| Compound | Space group | Case | Functional | Remark | Result |
|---|---|---|---|---|---|
| diffusion of the Si self-interstitial along the coincidence interface of B20 CoSi(001) with two sheets of graphene | - | 4:15 interface supercell, layers twisted by 15°, graphene lattice strained 0.8% and -3% | RPBE+D4 | the same calculation in r2SCAN missed its lab check; an idealized interface; the defect's lowest form includes an antisite, and might come apart; not relaxed in its magnetic state; the interface was relaxed in a higher electronic state | migration barrier (along [100]) 1.50 eV; migration barrier (along [010]) 0.59 eV; migration barrier in the easiest direction minus the bulk's -0.11 eV; migration barrier in the easiest direction minus the bulk's, plus the segregation energy -5.34 eV |
| Au | - | diffusion of the Ge_{Au}-V_{Au} complex, path: the lowest for long-range travel | RPBE | - | migration barrier 0.36 eV |
| diffusion of the Sc self-interstitial along the Σ11 (113)[1-10] symmetric tilt grain boundary in L12 Al3Sc | - | - | RPBE | not checked against measurements; a path might leave an antisite behind; may depend on the cell's width | migration barrier (along [33-2]) 2.53 eV |
| 4H-SiC | No. 186 | gallium diffusing interstitially, path: the lowest for long-range travel within one plane, charge +1 | r2SCAN meta-GGA | not checked against measurements | migration barrier 1.78 eV |
| Nb2N | No. 162 | tungsten diffusing interstitially | optB86b-vdW on r²SCAN geometries | not checked against measurements; a lower, disordered structure isn't counted; a lower path may be missing | migration barrier (within the (001) plane) 1.13 eV; upper bound on the migration barrier (in all three dimensions) 1.30 eV; solution energy at the highest saddle (against bulk W) 8.56 eV |
| CaF2-type CoSi2 | - | diffusion of the Ag_{Co}-V_{Co} complex, path: the lowest for long-range travel | RPBE | not checked against measurements | migration barrier 2.07 eV; migration volume (positive if pressure raises the barrier) 5.2 Å³; slope of the migration barrier with tensile biaxial strain in the (001) plane (minimum over orientations) -82 meV/%; slope of the migration barrier with tensile biaxial strain in the (001) plane (maximum over orientations) 18 meV/%; slope of the migration barrier with tensile strain under uniaxial stress along [100] (minimum over orientations) -49 meV/%; slope of the migration barrier with tensile strain under uniaxial stress along [100] (maximum over orientations) 12 meV/% |
| RuAl | Pm-3m | Pd migration by the vacancy mechanism, on Ru's site, paired with a vacancy of Ru | optB86b-vdW on r²SCAN geometries | not checked against measurements; activation energies built on it missed their lab check | migration barrier (in all three dimensions) 2.27 eV; top of the highest hop in which the guest moves (above the lowest guest-vacancy pair) 1.92 eV |
| ZrN | No. 225 | lithium diffusing by the vacancy mechanism, occupying the Zr lattice site, associated with a missing Zr atom | RPBE on r²SCAN geometries | not checked against measurements; activation energies built on it missed their lab check | migration barrier (in all three dimensions) 3.14 eV; top of the highest hop in which the guest moves (above the lowest guest-vacancy pair) 1.20 eV |
| NiSi | Pnma | Sn migration by the vacancy mechanism, on Si's site, paired with a vacancy of Si, axes b < a < c | PBEsol on r²SCAN geometries | not checked against measurements; an upper bound; activation energies built on it missed their lab check | migration barrier (along [010]) 1.60 eV; upper bound on the migration barrier (in all three dimensions) 1.88 eV; top of the highest hop in which the guest moves (above the lowest guest-vacancy pair) 0.58 eV |
| Ca adatom on the terminating Si layer of the R-3m CaSi2(0001) slab | - | non-reconstructed surface, lowest-γ termination | RPBE | the same calculation in r2SCAN missed its lab check on pure metals' adatoms; this ideal face wouldn't be stable in equilibrium | migration barrier 0.36 eV |
| TaSi2 | No. 180 | germanium diffusing interstitially | optB86b-vdW on r²SCAN geometries | not checked against measurements | migration barrier (along [001]) 0.83 eV; migration barrier (in all three dimensions) 1.21 eV; solution energy at the highest saddle (against bulk Ge) 5.33 eV; energy of the true interstitial above the lowest form, where it takes a host atom's site 0.45 eV; migration barrier as a true interstitial, never resting on a host atom's site 1.57 eV |
| silicon vacancy defect on the (211)-oriented surface of CuAl2-type Ta2Si terminated by Si atoms | - | as-cleaved surface cell kept, top atoms shifted to the lowest minimum found | DFT (PBEsol) | the same calculation in r2SCAN missed its lab check on pure metals' adatoms; this form of the face wouldn't be stable in equilibrium | migration barrier (along [-111]) 1.32 eV; activation energy of diffusion, formation plus migration (along [-111], stoichiometric crystal at 300 °C) 1.50 eV; migration barrier (across [-111]) 2.59 eV; activation energy of diffusion, formation plus migration (across [-111], stoichiometric crystal at 300 °C) 2.77 eV |
| TiB2 | No. 191 | copper diffusing by the vacancy mechanism, occupying the Ti lattice site, associated with a missing Ti atom | RPBE on r²SCAN geometries | not checked against measurements; an upper bound; activation energies built on it missed their lab check | migration barrier (within the (001) plane) 4.54 eV; upper bound on the migration barrier (in all three dimensions) 8.26 eV; top of the highest hop in which the guest moves (above the lowest guest-vacancy pair) 0.61 eV |
| NbN | P-6m2 | Cu migration by the interstitial mechanism | r2SCAN meta-GGA | not checked against measurements | migration barrier (within the (001) plane) 4.20 eV; upper bound on the migration barrier (in all three dimensions) 4.47 eV; solution energy at the highest saddle (against bulk Cu) 11.12 eV |
| Cu | Fm-3m | Li migration by the vacancy mechanism, on Cu's site, paired with a vacancy of Cu | RPBE on r²SCAN geometries | not checked against measurements | migration barrier (in all three dimensions) 0.64 eV; top of the highest hop in which the guest moves (above the lowest guest-vacancy pair) 0.28 eV; solute-vacancy binding energy (positive if they attract) 0.03 eV |
| diffusion of the pair of substitutional Fe and a vacancy on Ti sites along the Σ5 (310)[001] symmetric tilt grain boundary in rock-salt TiN | - | - | r2SCAN meta-GGA | not checked against measurements | migration barrier (along [001]) 3.07 eV; migration barrier (along [1-30]) 2.93 eV; migration barrier in the easiest direction minus the bulk's -0.30 eV; migration barrier in the easiest direction minus the bulk's, plus the segregation energy -1.35 eV |
| diffusion of the Al vacancy along the coincidence interface of Al-terminated θ-CuAl2(001) with two sheets of graphene | - | 3:20 interface supercell, layers twisted by 15°, graphene lattice strained 3.5% and -0.4% | rev-vdW-DF2 | the same calculation in r2SCAN missed its lab check; an idealized interface | migration barrier (along [010]) 0.61 eV; migration barrier (along [-100]) 0.61 eV; migration barrier in the easiest direction minus the bulk's 0.15 eV; migration barrier in the easiest direction minus the bulk's, plus the segregation energy -0.32 eV |
| polar orthorhombic HfO2 | No. 29 | hydrogen diffusing interstitially, path: the lowest for long-range travel along one line, charge +1 | r2SCAN meta-GGA | not checked against measurements | migration barrier 0.82 eV |
| Ti | P63/mmc | Al migration by the vacancy mechanism, on Ti's site, paired with a vacancy of Ti | r2SCAN meta-GGA | not checked against measurements | migration barrier (within the (001) plane) 0.97 eV; upper bound on the migration barrier (in all three dimensions) 1.17 eV; top of the highest hop in which the guest moves (above the lowest guest-vacancy pair) 0.97 eV; solute-vacancy binding energy (positive if they attract) 0.02 eV |
| TaN | P-6m2 | Ta migration by the vacancy mechanism, self-diffusion | r2SCAN meta-GGA | not checked against measurements; activation energies built on it missed their lab check | migration barrier (in all three dimensions) 3.87 eV |
| VN | No. 187 | vanadium vacancy (Vac_{V}) diffusion, diffusion of the material's own atoms | optB86b-vdW on r²SCAN geometries | not checked against measurements; activation energies built on it missed their lab check | migration barrier (in all three dimensions) 2.68 eV |
| GaP | - | diffusion of the Ti_{Ga}-V_{Ga} complex, path: the lowest for long-range travel, charge -2 | HSE06 hybrid DFT | not checked against measurements | migration barrier 1.97 eV; migration volume (positive if pressure raises the barrier) 0.2 Å³; slope of the migration barrier with tensile biaxial strain in the (001) plane (minimum over orientations) -56 meV/%; slope of the migration barrier with tensile biaxial strain in the (001) plane (maximum over orientations) 64 meV/%; slope of the migration barrier with tensile strain under uniaxial stress along [110] (minimum over orientations) -42 meV/%; slope of the migration barrier with tensile strain under uniaxial stress along [110] (maximum over orientations) 52 meV/% |
| diffusion of the Ir self-interstitial in bulk IrAl | - | - | r2SCAN meta-GGA | this method missed its lab check | migration barrier 0.65 eV |
| AlNi | No. 221 | germanium diffusing by the vacancy mechanism, occupying the Ni lattice site, associated with a missing Ni atom | r2SCAN meta-GGA | not checked against measurements; an upper bound; activation energies built on it missed their lab check | migration barrier (in all three dimensions) 2.70 eV; top of the highest hop in which the guest moves (above the lowest guest-vacancy pair) 1.94 eV |
| low quartz (SiO2) | - | gold diffusing interstitially, path: the lowest for long-range travel along one line, charge -1 | r2SCAN meta-GGA | not checked against measurements | migration barrier 0.16 eV |
| AlRh | No. 221 | Rh–Al vacancy pair | RPBE | the same calculation in r2SCAN missed its lab check on diffusion in compounds | migration barrier 1.79 eV; activation energy of diffusion, formation plus migration (stoichiometric crystal at 300 °C) 3.51 eV; migration barrier counted from the lowest metastable state on its path 1.65 eV |
| diffusion of the Si vacancy in bulk B20 CoSi | - | - | RPBE | the same calculation in r2SCAN missed its lab check; not relaxed in its magnetic state | migration barrier 0.92 eV |
| diffusion of the Al vacancy along the coincidence interface of IrAl(110) with Ta-terminated WC-type TaN(0001) | - | 9:16 lattice match, 5.9° rotation, strains of -0.4% and -4.2% in TaN | RPBE | the same calculation in r2SCAN missed its lab check; an idealized interface | migration barrier (along [001]) 1.73 eV; migration barrier (along [1-10]) 1.73 eV; migration barrier in the easiest direction minus the bulk's -0.49 eV; migration barrier in the easiest direction minus the bulk's, plus the segregation energy 0.34 eV |
| Ge | - | tantalum diffusing interstitially, path: the lowest for long-range travel, charge +1 | DFT (PBEsol) | - | migration barrier 1.17 eV |
| diffusion of the Mo self-interstitial in bulk C11b MoSi2 | - | - | DFT (PBEsol) | not checked against measurements | migration barrier 1.23 eV |
| C54 TiSi2 | No. 70 | boron diffusing interstitially, path: the lowest for long-range travel along one line | DFT (PBEsol) | not checked against measurements | migration barrier 1.77 eV; migration volume (positive if pressure raises the barrier) 4.8 Å³; slope of the migration barrier with tensile biaxial strain in the (001) plane -124 meV/%; slope of the migration barrier with tensile strain under uniaxial stress along [100] -44 meV/% |
| TaC | No. 225 | molybdenum diffusing by the vacancy mechanism, occupying the Ta lattice site, associated with a missing Ta atom | HSE06 on r²SCAN geometries | not checked against measurements; a lower path may be missing; a hybrid on so coarse a k-mesh is unreliable in a metal; activation energies built on it missed their lab check | migration barrier (in all three dimensions) 5.17 eV |